Computed values

With HSE06, we obtain for Se substituting for P (site 3 of 7) in In4GaAl2P7 (space group Imm2) (1 in 14) (remark: doubtful: it includes the strain energy of another functional's geometry) a substitution energy of 0.7 eV.

With PBEsol, we obtain for a (110)-oriented TaNbCrFe surface (space group P4mm, tetragonal) (slab thickness = 8.6 Å) a surface energy of 2.8 J/m².

Calculations on Cd substituting for Si (site 5 of 5) in 15R-SiC (space group R3m) (1 in 35) with LDA yield a net spin moment of the cell of 1.968 μB and a largest spin moment on one atom of 0.116 μB.

Calculations on neutral antisite germanium on the ruthenium sublattice (GeRu) in Ca2RuNiGe2 (space group P-4m2, tetragonal) (24-atom host supercell, chemical potentials taken from the elemental phases) with r2SCAN+rVV10 yield a formation energy of 0.6 eV.

Calculations on As substituting for N (next to 1 Ge, 1 Hf and 2 Si) in HfGe3Si2N8 (space group C2/m) (1 in 16) with LDA (remark: doubtful: it includes the strain energy of another functional's geometry) yield a substitution energy of 4.1 eV.

With HSE06, we obtain for a (100)-oriented MgGa2SiN4 surface (space group I-42m, tetragonal) (slab thickness = 11.4 Å) a computed band gap of 1.1 eV.

Calculations on a sheet of HfZr2S6 (space group P-31m) (1 layer) with r2SCAN+D3(BJ) yield a computed smallest direct gap of 2.014 eV.

With PBEsol, we obtain for a (101)-oriented Ni2AuIn2 surface (space group P4/mbm, tetragonal) (slab thickness = 12.0 Å) a work function of 4.4 eV.

With r2SCAN, we obtain for W substituting for Ta in K3HfTa2O9 (space group P-3m1) (1 in 6) (remark: doubtful) a substitution energy of 0.5 eV.

Calculations on Ta2Al (space group I41/amd) with PBEsol yield a volume of 17 Å³ per atom.

With AM05, we obtain for Fe2Co3Pt2 (space group C2/m, monoclinic) a density of states within about 0.4 eV of the Fermi level of 1.146 states/eV per atom, a spin polarisation near the Fermi level of -42.88 % and a largest spin moment on one atom of 2.646 μB.

With vdW-DF, we obtain for a sheet of Zr3VSe8 (space group R-3m, rhombohedral) (N = 2 layers) a density of states within about 0.2 eV of the Fermi level of 0.469 states/eV per atom, a spin polarisation near the Fermi level of 86.06 % and a largest spin moment on one atom of 1.488 μB.